First-principles data

compound  space group  functional  result
rhombohedral ScIr$_{3}$Ge$_{7}$  R$\bar{3}$c  r²SCAN  imaginary dielectric function ε$_{2}$ (interband only) at 3 eV 22; imaginary dielectric function ε$_{2}$ (interband only) at 5 eV 15
farringtonite-type cobaltous phosphate  -  r2SCAN+U  ratio of bulk to shear moduli (K/G) 2.51; longitudinal wave speed c$_{L}$ 5.93 km/s; sound velocity v$_{T}$ (shear mode) 3.03 km/s; Debye-averaged speed of sound 3.39 km/s; Debye temperature (Θ$_{D}$) 437 K; minimum lattice thermal conductivity κ$_{min}$ 1.3 W/(m·K)
CrMnYO6  P-31c, trigonal  r2SCAN+U  average Bader charge of Y 2.35 e; average Bader charge of Mn 2.03 e; average Bader charge of Cr 2.22 e; average Bader charge of O -1.10 e
rhombohedral Y$_{2}$Co$_{2}$O$_{7}$  R$\bar{3}$  r2SCAN+U  computed energy gap 0.98 eV
triclinic CaVO$_{3}$  P$\bar{1}$  r2SCAN+U  effective mass m$_{n}$* for electrons 6° away from the a axis 0.48 m_e; electron effective mass at 6° from the b axis 0.54 m_e; out-of-plane (⊥ ab) electron effective mass m* 10 m_e
tetragonal Hf$_{4}$MoIn$_{3}$  P4/mmm  r²SCAN  imaginary dielectric function ε$_{2}$ (interband only) at 0.5 eV 41; imaginary dielectric function ε$_{2}$ (interband only) at 0.75 eV 31; imaginary dielectric function ε$_{2}$ (interband only) at 1 eV 34; imaginary dielectric function ε$_{2}$ (interband only) at 1.25 eV 28; imaginary dielectric function ε$_{2}$ (interband only) at 1.5 eV 28; imaginary dielectric function ε$_{2}$ (interband only) at 2 eV 26
orthorhombic CaInSnBi  Pmmm  r2SCAN+rVV10  ρλ along the worst axis 14.4 ×10⁻¹⁶ Ω m²
cubic MnPt$_{6}$In  Fm$\bar{3}$m  r²SCAN  E$_{f}$ -0.45 eV atom⁻¹
RbUSbO6  Imma  r²SCAN  E$_{f}$ -2.46 eV atom⁻¹
orthorhombic YCuSnTe$_{3}$  Pnma  r2SCAN+rVV10  average volume per atom 28.2 A^3/atom
cubic Zr$_{2}$TcRu  Fm$\bar{3}$m  r²SCAN  Zr 4d orbital occupancy per atom 3.0; Zr 4d-band center vs. E$_{F}$ (occupied states) -2.18 eV; Tc 4d orbital occupancy per atom 6.3; Tc 4d-band center vs. E$_{F}$ (occupied states) -1.63 eV; Ru 4d orbital occupancy per atom 7.4; Ru 4d-band center vs. E$_{F}$ (occupied states) -2.21 eV
tetragonal Ca$_{2}$RuGaN  P4/mmm  r²SCAN  E$_{f}$ -0.57 eV atom⁻¹